First-principles data

r2SCAN meta-GGA run on InAl₂CrS₆ (C2/c, No. 15) finished: stiffness coefficient c46 = 11.0 GPa
r2SCAN meta-GGA run on half-Heusler ZrIrSb finished: mean Bader charge on zirconium atoms = 1.72 e, mean Bader charge on iridium atoms = -1.69 e, mean Bader charge on antimony atoms = -0.03 e
r2SCAN shifted to the HSE06 gap run on chalcopyrite AgAlSe2 (I-42d) finished: calculated absorption onset relative to the band gap = 0.19 eV, direct absorption edge (α = 10 μm⁻¹) = 3.74 eV, absorption coefficient at 589 nm from direct transitions = 0.00 per μm, ideal solar cell efficiency η (thickness L = 0.5 μm, direct absorption) = 12.8 %
r2SCAN meta-GGA run on Ti₃Rh₄In (Pmma, No. 51) finished: number of 3d electrons per titanium atom in filled states = 2.7, mean energy of the filled titanium 3d states measured from the Fermi level = -2.77 eV, number of 4d electrons per rhodium atom in filled states = 8.3, mean energy of the filled rhodium 4d states measured from the Fermi level = -3.29 eV, number of 5s electrons per indium atom in filled states = 1.1, mean energy of the filled indium 5s states measured from the Fermi level = -7.06 eV
r2SCAN+rVV10 run on Fr₂PuBr₆ (Fm3̄m, No. 225) finished: magnetic moment per atom = 0.00 Bohr magnetons per atom
r2SCAN meta-GGA run on Sc₁₂Co₆Pd (Im3̄, No. 204) finished: magnetic moment per atom = 0.02 Bohr magnetons per atom
r2SCAN meta-GGA run on BaCa2Au2 (I4/mmm) finished: unscreened intraband plasma energy = 3.42 eV, energy of the lowest-lying plasmon = 3.15 eV, spectral width of the transmission window above the plasmon = 0.00 eV, quasi-static Q_LSPR (−ε1/ε2) at 633 nm = 1.4, solar absorptance of an opaque sample = 32 %, fraction of daylight transmitted by a 10-nm-thick film = 53 %
r2SCAN+rVV10 run on Ca₂TeBr₂ (P3̄m1, No. 164) finished: effective mass of conduction electrons within the a–b plane = 0.48 m0, c-axis electron effective mass = 0.86 m0
r2SCAN meta-GGA run on Cr₂Rh₅Ir (Pbam, No. 55) finished: dNN(Cr–Rh) = 2.67 Å, dNN(Rh–Ir) = 2.67 Å, shortest Rh–Rh distance = 2.68 Å
r2SCAN meta-GGA run on TiNi₂Ga₅ (I4/mmm, No. 139) finished: ωp = 3.62 eV, Fermi velocity vF (rms) = 5.02 ×10⁵ m/s, interconnect figure of merit ρλ = 20.2 ×10⁻¹⁶ Ω m², lowest Drude plasma frequency = 2.55 eV, highest plasma frequency ωp in any direction = 4.05 eV, ρλ product along the best axis = 16.5 ×10⁻¹⁶ Ω m²
r2SCAN meta-GGA run on Ba₇Rh₂Ag₂ (P1̄, No. 2) finished: stiffness coefficient c45 = 1.3 GPa, stiffness coefficient c46 = 0.8 GPa, stiffness coefficient c56 = 1.8 GPa
r2SCAN meta-GGA run on SrMgRhZn (R3m) finished: density of states at the Fermi energy = 0.42 per eV per atom
r2SCAN meta-GGA run on SrAgAuIn (R3m) finished: calculated band-gap energy = 0.00 eV
r2SCAN meta-GGA run on ZnS (P3m1, No. 156) finished: valence-band hole effective mass within the ab plane = 1.1 m0, c-axis hole effective mass = 2.6 m0; vs experiment: ZnS (wurtzite, P63mc): hole mass = 1.4 m_e (along c, top valence band (Γ9), approximate); ZnS (α, P63mc): hole mass = 0.5 m_e (in the basal plane)
r2SCAN meta-GGA run on La₆AgAu (I4/mmm, No. 139) finished: N(EF) including spin-orbit coupling = 0.92 per eV per atom
r2SCAN+rVV10 run on CsNaAg₂Po₂ (P3̄m1, No. 164) finished: size of the Na NMR quadrupolar coupling CQ = 0.753 MHz, highest nuclear quadrupole resonance frequency of sodium = 0.376 MHz, main component Vzz of the EFG tensor at Ag = 4.16 ×10²¹ V/m², EFG asymmetry parameter η at the Ag site = 0.00, main component Vzz of the EFG tensor at Po = -26.8 ×10²¹ V/m², EFG asymmetry parameter η at the Po site = 0.00